Simulation summary

Zn8SeTe7 (Cm), point defect V_Zn^{0} (site 2 of 6), 32-site supercell, all Δμ = 0 relative to the elemental phases by r2SCAN meta-GGA (remark: doubtful) → E_form 2.5 eV